With LDA, we obtain for the point defect Li_{Zn} in Ag2Zn2Sn (No. 127) (1-in-12 replacement) a density of states within about 0.4 eV of the Fermi energy of 0.277 states/eV per atom. With vdW-DF3-opt1, we obtain for La4Pt2AuPb (No. 25) a density of states within about 0.4 eV of the Fermi energy of 0.781 states/eV per atom. Calculations on Zr6PtGe2 (No. 157) with PBEsol yield a density of states within about 0.4 eV of the Fermi energy of 0.959 states/eV per atom. With LDA, we obtain for Ca2CuGa3Al4 (No. 115) a density of states within about 0.4 eV of the Fermi energy of 0.279 states/eV per atom. Calculations on 1T-SiTe2 (P-3m1) with r2SCAN yield a density of states within about 0.4 eV of the Fermi energy of 0.406 states/eV per atom. With r2SCAN, we obtain for Cu substituting for Au in Co2AuS4 (I41/amd) (1 in 4) a density of states within about 0.4 eV of the Fermi energy of 0.433 states/eV per atom. With HSE06+D3(BJ), we obtain for TaNbMoS5Se (P1) a density of states within about 0.4 eV of the Fermi energy of 0.459 states/eV per atom and an alloy formation enthalpy from the Cm parent compounds Ta2MoS5Se and Nb2MoS5Se of -0.229 meV atom⁻¹. With r²SCAN+SOC, we obtain for the point defect Mo_{Al}⁰ in MoNi6Al (No. 123) (periodic cell with 32 atoms) a density of states within about 0.4 eV of the Fermi energy of 0.955 states/eV per atom. Calculations on the point defect Hf_{Ti} in TiNb6Ga (No. 38) (1-in-4 replacement) with r²SCAN+rVV10 yield a density of states within about 0.4 eV of the Fermi energy of 0.983 states/eV per atom. With rev-vdW-DF2, we obtain for MoP2 (No. 36) a density of states within about 0.4 eV of the Fermi energy of 0.179 states/eV per atom. With SOGGA11, we obtain for Hf4Zr3C3N4 (No. 8) a density of states within about 0.4 eV of the Fermi energy of 0.241 states/eV per atom. With r2SCAN, we obtain for LaV2Si2C (No. 123) a density of states within about 0.4 eV of the Fermi energy of 0.611 states/eV per atom.